Calculated properties

r2SCAN+rVV10 predicts that an M-phase (P21/c) ZrO₂ (001) film with 6 layers of metal ions and vacuum on both sides (unpassivated slab, 2×1 in-plane supercell, 1 Al in place of Zr and 1 H interstitial per 54 Å², dopants mid-slab) (remark: not checked against measurements) has an average effective coordination number of Al of 5.7, an average bond length d_avg at the Al site of 1.938 Å, an average Bader charge of Al of 2.52 e, a shortest Al–H distance of 2.33 Å and a change in bond vectors far from the dopant atoms (mean) of 0.04 Å. HISS predicts that a vacant O site near the amorphous Al₂O₃/monolayer WSe₂ interface (1.7 Å into the amorphous Al2O3 from interface 1, total charge +2, reaction: H in the O vacancy + H on a nearby anion → the vacancy + H2) (remark: one path at one site in one model; may include a change elsewhere in the stack; a higher saddle may be missing; more than one step, with one saddle converged; the reactants have a lower arrangement; not checked against measurements) has a forward barrier height of 1.14 eV. harmonic transition-state theory on rev-vdW-DF2 gives the reaction CCHCH2CHCCHCH2CO* → CCHCH2CHCCHCHCO* + H* on Pt(111) (remark: this method missed its lab check on barriers) a log10 of the forward rate constant in s⁻¹ at 200 °C of 5.4, a log10 of the forward rate constant in s⁻¹ at 300 °C of 6.8, a log10 of the forward rate constant in s⁻¹ at 400 °C of 7.7 and a log10(k_rev/s⁻¹) at 300 °C, per site at unit coverages of 3.9. transition-state theory on r2SCAN+rVV10 gives an isolated Ni adatom at the A-type step (square microfacet) of Os(0001) (remark: this method missed its lab check on barriers) a hopping rate per path for step descent at 25 °C of 2000 s⁻¹, a hopping rate per path for step descent at 100 °C of 150000 s⁻¹, a hopping rate per path for step descent at 250 °C of 2e+07 s⁻¹ and a hopping rate per path for step descent at 400 °C of 3e+08 s⁻¹. r2SCAN+rVV10 gives a free-standing (101) slab of polar orthorhombic (Pca21) HfO₂ with 8 cation layers (P ∥ c, 1 × (O → 2 Cl) per face, 36 Å² cell) (remark: not checked against measurements; it may have no barrier to the lower form; only metastable) an average bond length in cation layer 7 from the positive polar surface of 2.109 Å and an average bond length in cation layer 8 from the positive polar surface of 2.168 Å. DFT-r2SCAN gives cleavage fracture on (0001) planes in zinc(II) oxide (P6₃mc) (wurtzite, asymmetric cut between planes 1.98 Å apart, Zn outermost on one half, O on the other) (remark: on a k-mesh that may miss the band edges) a calculated band gap at a rigid opening of 0.15 Å of 1.03 eV, a calculated band gap at a rigid opening of 0.3 Å of 0.66 eV, a calculated band gap at a rigid opening of 0.45 Å of 0.27 eV, a calculated band gap at a rigid opening of 0.6 Å of 0.00 eV, a calculated band gap at a rigid opening of 0.8 Å of 0.00 eV and a calculated band gap at a rigid opening of 1.05 Å of 0.00 eV. DFT-r2SCAN predicts that an O atom (bonded to 1 In, 1 Ga and 1 Zn; 3.00 Å from the defect) at an O vacancy with one H 3.4 Å away (charge -1; as H on metal; the missing O was bonded to 2 Ga and 2 Zn; the metals nearest to the vacant site are Zn at 1.3 Å, Zn at 1.6 Å, Ga at 2.3 Å, In at 2.8 Å and Ga at 3.2 Å) in amorphous InGaZnO₄ generated with a cooling rate of 3 K/ps (remark: not checked against measurements; a learned potential made the glass; it may ionize in a larger cell; metals trap two of the electrons, and in HSE06 such forms are almost never as stable as charge +1; without the cell's charged background, about 0.2 eV higher per unit of positive charge; with the core hole its sign may differ) has an O 1s binding energy shift in the initial-state approximation, relative to the O mean in the pristine film of -0.59 eV and a defect-induced initial-state shift in the O 1s binding energy of the same atom of -0.29 eV. LAK on r2SCAN geometries gives an O atom (bonded to 3 In and 1 Zn; 3.91 Å from the defect) at an O vacancy holding two H (charge +2; as one H on metal and a hydroxyl; the missing O was bonded to 1 In, 1 Ga and 1 Zn; nearest metals Zn at 1.9 Å, Ga at 1.9 Å, In at 2.3 Å, Ga at 3.3 Å and In at 3.7 Å) in amorphous In-Ga-Zn oxide (In:Ga:Zn = 3:2:1) (remark: such values missed their lab check; a learned potential made the glass; the sign means little, as η is near 1) a ¹⁷O QCC (C_Q) of 2.30 MHz. r2SCAN-D4//ωB97X-D3(BJ) gives the gas-phase dissociative ionization e⁻ + WF5(NiPr2) → WF4(NiPr2) + F⁺ + 2 e⁻ (remark: not checked against measurements) a reaction threshold energy from thermochemistry at 0 K of 22.31 eV. rev-vdW-DF2 predicts that the reaction cyclo[CH2CH2CH2CH2CH2CH2CHCH]* → cyclo[CH2CH2CH2CHCH2CH2CHCH]* + H* on Al/Cu-terminated η2-CuAl(001) (axes b < c < a) (remark: not checked against measurements) has a reaction energy relative to isolated adsorbed species, without coadsorbate interactions of 0.46 eV. TASK on r2SCAN geometries gives Zn₂SnO₄ (P₄₁₂₂) doped with 3.1×10^21 cm^-3 Zr on Sn sites (25% substitution) (neutral dopants on a regular lattice, r2SCAN cell of the dopant-free crystal, SOC off) (remark: not checked against measurements) a number of itinerant carriers in the host bands per dopant of 0.00. r2SCAN+rVV10 predicts that the band of the Ge-S stretch of SH bonded to Ge (2 modes per cell) at the reacting site after the step S-H* + Hf(NMe2)4 → S-Hf(NMe2)3* + HNMe2 on Ge(100)-(2×1) surface made up of H–Ge–Ge–SH dimers with all SH groups on one side of the row (1.3 nm² surface cell) (remark: the product may have lower forms) has an intensity-weighted mean harmonic frequency of 369 cm⁻¹ and a harmonic wavenumber after deuteration (H → D) of 365 cm⁻¹. rev-vdW-DF2 gives the band of the rock of CH3 bonded to Si (mixed with the antisymmetric Si-C stretch of CH3 bonded to Si; the 3rd highest in wavenumber of 3 such; 2 modes per cell) at the reacting site after the step O-H* + SiMe3(NMe2) → O-SiMe3* + HNMe2 on silylated α-cristobalite SiO₂(101) (OSiMe3 coverage 2.4 nm⁻², OH coverage 2.4 nm⁻²) (1.6 nm² surface cell) (remark: such values missed their lab check in r2SCAN+rVV10; one of several forms of this termination; the product may have lower forms; less sure, as it couples to atoms that were held) an intensity-weighted mean harmonic frequency of 668 cm⁻¹. TASK on r2SCAN geometries gives the 3C polytype of SiC (F-43m) with zinc substituting for 3.12% of the carbon at a dopant density of 1.5×10²¹ cm⁻³ (neutral dopants on a regular lattice, r2SCAN cell of the dopant-free crystal, SOC off) (remark: not checked against measurements; the valence band edge is ill-defined) a calculated average energy of the lowest majority-spin dopant band in the gap above the VB edge of 1.05 eV, a calculated bottom of the lowest in-gap impurity band (majority spin) above the VBM of 0.89 eV, a calculated E_top − E_VBM of the lowest majority-spin in-gap impurity band of 1.54 eV, a lowest in-gap impurity-band filling (majority spin) of 100 %, a share on Zn of the lowest majority-spin impurity band in the gap of 29 % and a share on Zn's neighbours of the lowest majority-spin impurity band in the gap of 29 %. PBEsol on HSE06 geometries predicts that the V_Ga-Te_As complex in gallium(III) arsenide (charge -1, spin 1/2, about Cs symmetry, nucleus: Te with 3 Ga at 2.63 to 2.65 Å, part of the defect, 3.71 Å from the atom with the most spin) (remark: sensitive to the k-mesh) has a net spin within the atom's Voronoi cell of 0.010 electrons. ωB97M-V//ωB97X-D3(BJ) gives the gas-phase dissociative ionization e⁻ + Hf(vinyl)(NMe2)3 → Hf(NMe2)3 + C2H3⁺ + 2 e⁻ (remark: not checked against measurements) a reaction threshold energy from thermochemistry at 0 K of 12.42 eV. harmonic transition-state theory on optB88-vdW//rev-vdW-DF2 predicts that the reaction Cu(hfac)(cod)* → Cu(cod)* + hfac* on Al-terminated θ-CuAl2(001) precovered with 1.6 hfac per nm² (1.83 nm² cell, cod: 1,5-cyclooctadiene, hfac: hexafluoroacetylacetonate) (remark: the same calculation in rev-vdW-DF2 missed its lab check on clean surfaces' barriers; the barrier may be far too high, as the path may not begin at the reactant's lowest pose; the surface itself rearranges; the layer rearranges into a higher form than its reference, and a lower one may exist; may be too fast, as any rise to the separated fragments isn't counted) has a log10 of the reactive sticking probability at 300 °C, assuming no blocking by the layer of 0.0. DFT-r2SCAN predicts that an O atom (bonded to 2 In and 1 Ga; 3.64 Å from the defect) at interstitial H (charge -1; as H on metal; nearest metals Ga at 1.7 Å, In at 2.2 Å, In at 2.8 Å, Ga at 2.9 Å and Ga at 3.1 Å) in a-InGaO (In:Ga = 2:1) (remark: such values missed their lab check; a learned potential made the glass; the structure isn't a minimum in HSE06; usually not the lowest form at this charge) has a ¹⁷O QCC (C_Q) of 4.21 MHz and an asymmetry ηQ of the quadrupole coupling tensor of 0.38. DD-PBE0 on HSE06 geometries predicts that Ge on In's site next to Mg on In's site in bixbyite In2O3 (Ia-3) (charge +1, spin 1/2, on the In site with 6 O at a mean 2.18 Å and the In site with 6 O at a mean 2.19 Å, about C1 symmetry, nucleus: O with 1 Mg at 2.09 Å and 3 In at 2.21 to 2.23 Å, 2.53 Å from the atom with the most spin) (remark: a lower, rearranged state exists) has a ¹⁷O isotropic hyperfine coupling constant of -29.4 MHz, an axial component of the ¹⁷O hyperfine tensor, (A∥ − A_iso)/2 of -25.3 MHz, a ¹⁷O quadrupolar coupling constant CQ of -1.92 MHz and a net spin within the atom's Voronoi cell of 0.150 electrons. r2SCAN with semicore states gives an O atom (bonded to 2 In and 1 Ga at 1.80 to 2.22 Å) in a-InGaO (In:Ga = 1:2) (defect-free quenched configuration #3) (remark: such values missed their lab check; a learned potential made the glass; the sign means little, as η is near 1) a ¹⁷O QCC (C_Q) of 3.91 MHz. DFT-HSE06 gives the V_O-Ga_Mg complex in magnesia (charge 0, spin 1/2, about C4v symmetry, nucleus: O with 5 Mg at 2.03 to 2.11 Å and 1 Ga at 2.23 Å, 2.23 Å from the atom with the most spin, mean of 4 alike) a smallest-magnitude principal value of the ¹⁷O hyperfine tensor of -46.6 MHz, a ¹⁷O principal hyperfine coupling constant (middle by magnitude) of -47.1 MHz, a largest-magnitude principal value of the ¹⁷O hyperfine tensor of -66.2 MHz and a core correction A1c to the ¹⁷O Fermi-contact hyperfine coupling of 4.11 MHz. DFT-r2SCAN gives ZnO (space group P6_3mc) doped with 5.9×10²⁰ cm⁻³ of Sc replacing 1.39% of the Zn atoms (neutral dopants on a regular lattice, r2SCAN cell of the dopant-free crystal, SOC off) (remark: not checked against measurements) a penetration of the Fermi level into the conduction band of 0.854 eV. DFT-HSE06 gives the F_O-Al_Si complex in zirconium orthosilicate (I4₁/amd) (ground-state configuration in each charge state) (remark: not checked against measurements) a formation energy change ΔE_form of the defect in charge state 0 for a -1.5% hydrostatic change in cell volume of 89 meV, a formation energy change ΔE_form of the defect in charge state 0 for a +1.5% hydrostatic change in cell volume of -89 meV, a ΔE_form (-2% biaxial strain, (001) plane, q = 0) of 63 meV, a ΔE_form (+2% biaxial strain, (001) plane, q = 0) of -42 meV, a strain-induced shift in formation energy for the lowest-energy defect orientation, uniaxial stress along [100], -1% strain, q = 0 of -16 meV and a strain-induced shift in formation energy for the lowest-energy defect orientation, uniaxial stress along [100], +1% strain, q = 0 of -40 meV. RPBE on rescaled r2SCAN geometries predicts that a free-standing (112̄0) slab, 0.85 nm thick, of Al₃Ir intermetallic (P6₃/mmc) (4-monolayer film, J ∥ [11̄00], 300 K) (remark: not checked against measurements) has a ballistic conductance per width G/W at -0.2 eV relative to the Fermi level of 5.41 G₀/nm, a ballistic conductance per width G/W at -0.1 eV relative to the Fermi level of 5.47 G₀/nm, a ballistic conductance per width G/W at +0.1 eV relative to the Fermi level of 4.48 G₀/nm and a ballistic conductance per width G/W at +0.2 eV relative to the Fermi level of 4.89 G₀/nm.